Crystal & Space group & System & Theory & net spin moment [μB/atom] \\
\hline
Ni$_{2}$Pd & I4/mmm & AFM, alternating (110) planes & DFT-PBE & 0.00 \\